Simulation summary

At the r²SCAN+rVV10 level, the band of the antisymmetric C-H stretch of CH2 bonded to C and O (mixed with the antisymmetric C-H stretch of CH3 bonded to C; one mode per cell) at the reacting site after the step O-H* + SiMe3(OEt) → O-SiMe2(OEt)* + CH4 on amorphous SiO$_{2}$ with 4.1 OH/nm² (cell covering 1.5 square nanometres) (remark: not checked against measurements; one small patch, and a learned potential made the glass; the product may have lower forms) shows an infrared intensity (per cell, field normal to the surface) of 2.3 km/mol.

According to GGA-PBEsol, the band of the O-H stretch of weakly hydrogen-bonded OH bonded to Si (one mode per cell) at the reacting site after the step O-H* + HfCl4 → O-HfCl3* + HCl on silicon (111) surface terminated with one OH group per outermost atom (cell covering 1.2 square nanometres) (remark: not checked against measurements; an idealized termination; the product may have lower forms) has an infrared intensity (per cell, field normal to the surface) of 170 km/mol.

At the GGA-PBEsol level, the band of the antisymmetric deformation of CH3 bonded to In (4 modes per cell) at the reacting site after the step InMe3 → InMe2* + Me* on pristine Ru(0001) (cell covering 1.0 square nanometres) (remark: not checked against measurements; the product may have lower forms) shows an infrared intensity (per cell, field normal to the surface) of 0.2 km/mol.